DFT results

Calculations on MoFeIr2B2 (space group #31) (-1% isotropic strain within the (010) plane) with GGA-PBEsol yield a longest center-to-vertex distance in the Ir coordination polyhedron of 2.301 Å and an out-of-plane strain normal to (010) of 1.332 %.

Calculations on IrPd2Ni5Si8 (space group #6) (+1.5% [100] uniaxial strain) with GGA-PBE yield a longest center-to-vertex distance in the Ir coordination polyhedron of 2.900 Å and an average transverse strain of -0.576 %.